{"formula": "SiHCl2 adsorbed on the Si-terminated Mo3Si(110) surface pre-covered by 17.7 Mo nm⁻²", "case": "in-plane cell area 1.35 nm²", "xc": "RPBE//rev-vdW-DF2", "remark": "the same calculation in rev-vdW-DF2 missed its lab check on clean surfaces; an adsorbed state may be short-lived", "formation energy (gas-phase references: HCl, SiH4, H2) [eV]": -3.28, "ΔE_ads relative to the clean surface (positive = weaker adsorption) [eV]": -1.26}
{"formula": "CCHCC(O)CH2CH2CC adsorbed on Ir(100)", "xc": "rev-vdW-DF2", "remark": "this method missed its lab check", "formation energy (gas-phase references: CH4, H2O, H2) [eV]": 7.41}
{"formula": "substitutional V at the Si site near the interface between SiO2 and the polar faces of 4H-SiC", "case": "1.3 Å into the 4H-SiC from interface 2, the C face, (000-1), of 4H-SiC against SiO2, at a site bonded to 4 C, Fermi level at the VBM of 4H-SiC, against bcc V and Si", "xc": "r2SCAN meta-GGA", "remark": "one site in one model; not checked against measurements", "defect formation energy E_f for q = +1 [eV]": 1.22, "defect formation energy E_f for q = 0 [eV]": 2.07, "defect formation energy E_f for q = -1 [eV]": 4.04}
{"formula": "HCO on Ru(10-15) at an initial Cp coverage of 1.8 nm⁻²", "case": "in-plane cell area 1.69 nm²", "xc": "rev-vdW-DF2", "remark": "this method missed its lab check on clean surfaces", "formation energy (gas-phase references: CH4, H2O, H2) [eV]": 0.71}
{"formula": "O interstitial near the Al2SiO5/GaN(0001) interface", "case": "4.6 Å into the amorphous Al2SiO5 from interface 2, the N face, (000-1), of GaN against Al2SiO5, bonded to 2 Al + 1 O at charge 0, bonded to 2 Al at charge -2, Fermi level at the VBM of GaN, against O2 molecules", "xc": "HSE06 hybrid DFT", "remark": "one site in one model; not checked against measurements", "defect formation energy E_f for q = 0 [eV]": 1.00}
{"formula": "CCHCH2CHCCH2CH2CO/Pt(111)", "xc": "r2SCAN+rVV10//rev-vdW-DF2", "remark": "the same calculation in rev-vdW-DF2 missed its lab check", "formation energy (gas-phase references: CH4, H2O, H2) [eV]": 7.47}
{"formula": "V_Ge center in the near-interface region of SiO2-on-Si0.5Ge0.5(001) with Si0.5Ge0.5 strained in plane to Si", "case": "2.1 Å within the Si0.5Ge0.5 at interface 1, 2×Ge + 2×Si bonds at the site, E_F = VBM(Si0.5Ge0.5), referenced to Ge", "xc": "HSE06 hybrid DFT", "remark": "one site in one model; the defect moves or rebonds away from this site; its rebonding leaves an atom further out short of a bond; not checked against measurements", "defect formation energy E_f for q = -2 [eV]": 2.59}
{"formula": "CH3NC(CH3)O/Co(0001)", "xc": "RPBE//rev-vdW-DF2", "remark": "the same calculation in rev-vdW-DF2 missed its lab check", "formation energy referenced to gas-phase CH4, NH3, H2O and H2 [eV]": 3.91}
{"formula": "Zn on Hf's site near the interface of amorphous HfO2 on amorphous InGaZnO4", "case": "2.6 Å into the amorphous HfO2 from interface 2, at a site bonded to 6 O, Fermi level at the VBM of amorphous InGaZnO4, against hcp Zn and hcp Hf", "xc": "HISS", "remark": "one site in one model; a hybrid's energy for a metal is a doubtful reference; not checked against measurements", "defect formation energy E_f for q = -1 [eV]": 11.85, "defect formation energy E_f for q = -2 [eV]": 13.71}
{"formula": "interstitial F in a non-crystalline In-Ga-Zn mixed oxide (In:Ga:Zn = 1:1:2 by moles of metal)", "case": "at a site where it rests at charge -1 as a fluoride ion, with F bonded to In at 2.14 Å, In at 2.22 Å, In at 2.36 Å, Zn at 2.42 Å, Fermi level at the conduction band minimum, against ½F2", "xc": "HISS", "remark": "a learned potential made the glass; not checked against measurements; one site in one model", "E^f (q = -1) [eV]": -3.35}
{"formula": "Al(CH3CH(CH2)CH3)F/NiAl(100) (Al termination)", "xc": "optB88-vdW//rev-vdW-DF2", "remark": "the same calculation in rev-vdW-DF2 missed its lab check", "formation energy relative to Al(s), CH4(g), HF(g) and H2(g) [eV]": -0.80}